DFT results

| Compound | Space group | Case | Functional | Result |
|---|---|---|---|---|
| rhombohedral Al1 As1 Ga1 Sb1 | R3m, #160 | +2% biaxial strain in the (0001) plane | DFT (PBE) | lowest zone-center optical phonon frequency (negative if imaginary) 56.47 cm⁻¹ |
| matlockite-type BaFI | P4/nmm, #129 | +1.6% uniaxial strain along [100], other dimensions held | DFT (PBEsol) | lowest zone-center optical phonon frequency (negative if imaginary) 63.93 cm⁻¹; relative permittivity εr (electronic contribution, averaged over directions) 3.863; n_avg (long-wavelength limit, mean over directions) 1.966 |
| monoclinic Ge2 Ni1 Pt3 Si2 | Pm, #6 | - | PET-OMat-S (machine-learned potential) | lowest zone-center optical phonon frequency (negative if imaginary) 49.94 cm⁻¹ |
| monoclinic Ge1 Li2 Mg1 O4 | C2/m, #12 | - | DFT (PBEsol) | lowest zone-center optical phonon frequency (negative if imaginary) 221.8 cm⁻¹ |